Crystal & Space group & System & Method & Remark & Result \\
\hline
TeMoO6 & P4mm & - & DFT (PBEsol) & doubtful & unit-cell parameter c 3.847 angstrom \\
HfNbC2 (hafnium niobium carbide) & P4/mmm & - & DFT (r2SCAN) & - & DOS within ~0.2 eV of EF 0.281 states/eV per atom; average electron speed at the Fermi level 7.519 10⁵ m/s; GH 204.7 GPa; Young's modulus E in the Hill approximation 493.1 GPa; c11 540.2 GPa; c12 165.1 GPa \\
cubic perovskite strontium zirconium oxide & - & - & PBEsol+SOC & - & theoretical direct gap Eg,dir 3.473 eV \\
Cd2ZnS3 (cadmium zinc sulfide) & I-4m2 & +3% uniaxial strain along [100], other dimensions held & DFT (r2SCAN) & - & me* 0.16 m₀ \\